CePd2In8 (C2/m) by PBEsol -> mean distance from In to its 7 nearest neighbours 2.979 Å